Calculated properties

Formula; Space group; Case; Method; Remark; Result; experiment
ThTaGe2 (thorium tantalum germanide); Pnma; -; r2SCAN+rVV10; -; volume 20.9 Å³/atom; -
GaOF; P41212; -; HSE; -; volume 11.4 Å³/atom; -
NbMo2O6 (niobium molybdenum oxide); P42/mnm; -; HSE; -; theoretical least direct gap 1.01 eV; -
YAG (yttrium aluminum garnet); Ia-3d; -; HSE; -; theoretical band gap 6.26 eV; band gap 6.5 eV (garnet, 298 K)
Ga2Se5 (gallium selenide); C2; (001) slab; r2SCAN+rVV10; -; surface energy 0.20 J/m2; -
Mg2ZnTe3 (magnesium zinc telluride); Cc; -; the study of doping limits (r2SCAN+rVV10, against HSE06's band edges); -; "n-type doping limit below the conduction-band bottom 0.46 eV; p-type doping limit above the valence-band top 0.05 eV; lower doping limit 0.05 eV"; -
SrY7Mo8F48 (strontium yttrium molybdenum fluoride); R-3; -; r²SCAN; -; "density 3.40 g/cm³; energy above competing phases 57 meV/atom; cohesive energy 5.29 eV/atom; states at Fermi level 0.31 per eV per atom"; -
VPd intermetallic; P4/mmm; -; GGA-PBEsol; -; "shear modulus 108 GPa; Young's modulus 279 GPa"; -
Pt8Si2P; C2/m; -; r²SCAN; -; bulk modulus 214 GPa; -
Cu16CaSr7Si8Se32; P1; -; r2SCANh; -; magnetic moment 0.00 μB/atom; -
MoAlGe; P3212; (0001) surface, slab: large; r²SCAN; -; "adsorption energy of N by r2SCAN -0.93 eV; adsorption energy of O by r2SCAN -1.44 eV; adsorption energy of N less that of O by r2SCAN 0.511 eV"; -
CuAuSn; P63/mmc; (10-10) surface; r²SCAN; perhaps lowered by a distortion; surface energy 0.02 J/m2; -